Calculated properties

[r²SCAN+rVV10] HoLiGe2Te4 (Cmmm, #65): ρ_calc = 6.33 g/cm^3
[r2SCAN] Zn8Au24Th4Ba11Rb (P6/mmm, #191): specific surface energy of the easiest face in its most favourable termination = 0.22 J/m2, work function of the most stable termination of the lowest-energy surface = 1.95 eV
[r²SCAN+U] K2BaV2O16P4 (Cm, #8): mean atomic volume = 15 Å³ per atom
[r²SCAN+rVV10] SnCdAsP (I212121, #24): mean atomic volume = 27 Å³ per atom